Crystal  Space group  Case  Method  Remark  Volume [Å³/atom]
trigonal In2AlNSb2  P3m1  at 4 GPa  DFT (PBEsol)  -  23.9
hexagonal MnCo5  P-62m  -  HSE06 hybrid DFT  doubtful: it relaxed to a cell whose proportions differ from the given one's by over 8%  12.7
orthorhombic Hf2TiRu3Fe3Si3  Imm2  -  DFT (PBEsol)  -  13.1
trigonal PtNiCuAl3  P3m1  +2.4% uniaxial strain along [1-100]  r2SCAN meta-GGA  -  13.1